Computed values

| compound | symmetry | case | method | remark | result |
|---|---|---|---|---|---|
| tantalum oxide Ta$_2$O$_5$ | Pmmn, no. 59 | - | HSE06+D3(BJ) | without LO-TO splitting | highest zone-center phonon 1035 cm⁻¹ |
| ordered In$_{0.4}$Al$_{0.6}$N | R-3m, no. 166 | pressure: 2.5 GPa | r2SCAN | - | lattice constant a 3.020 Å; lattice constant c 37.54 Å; density 6.393 g/cm³; mean distance to the nearest neighbour 2.106 Å; shortest distance from N to its first shell of neighbours 2.061 Å; longest distance from N to its first shell of neighbours 2.269 Å |
| AlGaAsSb | P3m1, no. 156 | pressure: 8 GPa | MS2 | - | volume 23 Å³ per atom |
| zinc hafnium antimonide ZnHfSb | P4/nmm, no. 129 | - | PBEsol | without LO-TO splitting | highest zone-center phonon 191 cm⁻¹ |